Computed values

Q: What does r2SCAN on HSE06 geometries give for cobalt substituting for indium in bixbyite In$_2$O$_3$ [Ia-3, #206] (charge 0, spin 2, on the In site with 6 O at a mean 2.18 Å, about S6 symmetry, nucleus: In with 6 O at 2.13 to 2.23 Å, 3.31 Å from the atom with the most spin, mean of 6 alike)?
A: The e²Qq/h of ¹¹⁵In is 109 MHz and the spin-up minus spin-down electron count in the atom's Voronoi cell is 0.002 electrons.

Q: What does r2SCAN on r2SCAN+rVV10 geometries give for a Br atom (bonded to Hf; one of 4 alike) of intact adsorbed HfBr4 on Si(100)(2×1) with 0.5 ML OH and 0.5 ML H paired on each dimer, with OH confined to one side of the row (coverage 0.85 per nm²)?
A: The atoms-in-molecules (AIM) charge on Br in the ground state is -0.58 e, the Br Bader charge (core-hole state, incl. hole charge) is 0.12 e, the screening electrons gained by the adsorbate with the core hole (Bader count, which overstates charge transfer) is 0.11 and the range of initial-state Br 3d5/2 core-level shifts among like atoms (max − min) is 0.59 eV.

Task: estimate the HSE result for molybdenum substituting for gallium in ordered Ga$_{0.125}$Al$_{0.875}$N [Cm, #8] (an ordered alloy).
Answer: d$_{NN}$(Mo–N) at q = +3 1.85 Å, Mo off-site displacement, q = +3 0.04 Å, d$_{NN}$(Mo–N) at q = +2 1.89 Å, Mo off-site displacement, q = +2 0.09 Å, d$_{NN}$(Mo–N) at q = +1 1.96 Å and Mo off-site displacement, q = +1 0.15 Å

Q: What does LAK + Boltzmann transport with a constant relaxation time give for La$_3$Ta$_2$N$_6$ [I4/mmm, #139] (r2SCAN structure) (remark: the same calculation in r2SCAN missed its lab check on Hall coefficients for a constant mean free path; so anisotropic that a polycrystal's value can lie far from the mean; numerically unsure, as it hardly conducts in one direction)?
A: The low-field ordinary Hall constant at 295 K for a field applied along the a direction (positive if hole-like) is -9.06 ×10⁻¹⁰ m³/C, the ordinary weak-field Hall coefficient at 295 K with the field along the c axis (negative for electron-like carriers) is -14.1 ×10⁻¹⁰ m³/C and the direction-averaged ordinary low-field Hall coefficient R$_H$ at 295 K (negative for electrons) is -10.7 ×10⁻¹⁰ m³/C.

Task: estimate the HSE result for magnesium substituting for silicon in 4H-SiC [P6$_3$mc, #186] (4H polytype, charge +1, spin 3/2, on the quasi-cubic site of Si, about C3v symmetry, nucleus: Si with 4 C at 1.86 to 1.90 Å, 1.86 Å from the atom with the most spin, mean of 6 alike) (remark: the isotropic part lacks core polarization).
Answer: smallest-magnitude principal value of the ²⁹Si hyperfine tensor 7.53 MHz, middle principal silicon-29 HFC value by magnitude 8.42 MHz and ²⁹Si HF tensor principal value A$_{ii}$ (largest in magnitude) 8.65 MHz

Q: What does HSE give for manganese substituting for silicon in zincblende Si$_{0.5}$Ge$_{0.5}$ (an ordered alloy, net spin 2 μB at charge +1 and 3 μB at charge 0) (remark: may be a broken-symmetry spin state)?
A: The (+/0) thermodynamic transition level above the valence band edge is 0.09 eV and the (+/0) thermodynamic transition level below the conduction band edge is 1.00 eV.

Q: What does RPBE//rev-vdW-DF2 give for AlCl3F adsorbed on IrAl(110) exposing both Al and Ir atoms (remark: the same calculation in rev-vdW-DF2 missed its lab check; some starts fell apart, so it may be short-lived)?
A: The formation energy (reference phases: Al(s), HCl(g), HF(g), H$_2$(g)) is -4.60 eV.

Task: estimate the r2SCAN+rVV10 result for the reaction O-H* + Ru(EtCp)2 → O-Ru(EtCp)* + EtCpH (Ru(EtCp)2 = bis(ethylcyclopentadienyl)ruthenium) at a full inhibitor layer of HCOOH (bound by HCOOH + OH* → CHO2* + H2O; 1.4 per nm²), less one molecule per cell, on methylated amorphous SiO2 (a model of SiOCH), with 2.8 Si-CH3 and 1.4 OH per nm² (1.45 nm² cell) (remark: one patch of a glass that a learned potential made; the slab may have a lower form).
Answer: q$_{Bader}$ of the reacting O atom at the transition state -1.45 e, q$_{Bader}$ of the reacting H atom at the transition state 0.42 e, q$_{Bader}$ of the reacting Ru atom at the transition state 0.81 e and q$_{Bader}$ of the reacting C atom at the transition state -0.18 e